Computed values

SeTe$_{7}$Zn$_{8}$ (space group Pmm2) by DFT (PBEsol) → conduction-band effective mass 0.09 m₀
wurtzite MgTe, +1.8% [1$\bar{1}$00]/[11$\bar{2}$0] shear strain by DFT (r2SCAN) → conduction-band effective mass 0.19 m₀
C4H8CuN2O4 (space group P21/c), at 4 GPa by r²SCAN+D3(BJ) (remark: doubtful) → conduction-band effective mass 3.10 m₀
NiMnSb2O8 (space group Cmmm) by DFT (r2SCAN) → conduction-band effective mass 0.63 m₀
palmierite-type Ba3Nb2O8 (space group R-3m) by DFT (r2SCAN) → conduction-band effective mass 0.45 m₀
BGaN$_{2}$ (space group P3m1), (0001) in-plane biaxial strain of +1% by DFT (PBEsol) → conduction-band effective mass 0.37 m₀
AlGaHgSe$_{2}$Te$_{2}$ (space group C2) by DFT (PBEsol) (remark: doubtful) → conduction-band effective mass 0.13 m₀
O$_{6}$Pb$_{2}$SiTi (space group P4/mmm) by DFT (PBEsol) (remark: doubtful) → conduction-band effective mass 0.60 m₀
CaO$_{2}$Zn (space group Pmmn) by hybrid DFT (HSE06) → conduction-band effective mass 0.32 m₀
Br$_{4}$CdNa$_{2}$ (space group Cmmm) by DFT (r2SCAN) → conduction-band effective mass 0.39 m₀
HfO$_{4}$Si (space group Cmmm), (010) in-plane biaxial strain of +2.4% by mBJ → conduction-band effective mass 0.55 m₀
C$_{10}$H$_{8}$Cl$_{2}$F$_{2}$N$_{2}$Pt (space group P$\bar{1}$) by DFT (LDA) → conduction-band effective mass 2.35 m₀
BaLi$_{2}$Nb$_{2}$O$_{7}$ (space group I4/mmm), keeping the Li$_{2}$SrNb$_{2}$O$_{7}$ lattice by SCAN → conduction-band effective mass 0.43 m₀
Al$_{3}$BiGaP$_{3}$ (space group R3m) by DFT (LDA) (remark: doubtful: the gap is so narrow that the bands may be inverted) → conduction-band effective mass 0.30 m₀
BaLi$_{4}$Sb$_{2}$ (space group R$\bar{3}$m) by DFT (PBEsol) → conduction-band effective mass 0.37 m₀
GeS$_{4}$Zn$_{3}$ (space group Pmm2) by DFT (r2SCAN) → conduction-band effective mass 0.56 m₀